Computed values

- Yb₂MgReO₆ in #14: r2SCAN μ_0M_s 0.10 T, spin polarization of the density of states at the Fermi level 100 %
- Fe₃Al (triiron aluminide) in #139: r2SCAN μ_0M_s 1.78 T, spin polarization of the density of states at the Fermi level -34 %; vs experimental value: Fe3Al (phase not stated): saturation magnetisation 1.4 T (13 wt% Al)
- La4Mg3Ag in P4/mmm: r2SCAN μ_0M_s 0.002 T, spin polarization of the density of states at the Fermi level 1 %
- RaUAs₂ in #166: r²SCAN+rVV10 μ_0M_s 0.18 T, spin polarization of the density of states at the Fermi level 99 %